Computed values

Formula; Space group; System; observed; Theory; Result
Pd4S; P-421c; O(S) center, site fraction 1/8; -; DFT (PBE); density of electronic states g(E) within roughly 0.4 eV on either side of the Fermi level 0.672 states/eV per atom
La2FeCoSi2; P-4m2; Ge(Si) center, site fraction 1/8; -; DFT (r2SCAN); density of electronic states g(E) within roughly 0.4 eV on either side of the Fermi level 0.515 states/eV per atom
InS; C2/m; freestanding sheet, 3-layer; -; PBE+D3(BJ); energy of cleavage 0.57 J m⁻²
Cu2Sb-type MnAlGe; P4/nmm; -; ordered moment = 1.7 μB (Cu2Sb type, for Mn, M(I) site); DFT (r2SCAN); "density of electronic states g(E) within roughly 0.4 eV on either side of the Fermi level 0.353 states/eV per atom; spin polarisation near the Fermi level 32.01 %; max. atomic spin moment m_s 2.592 μB"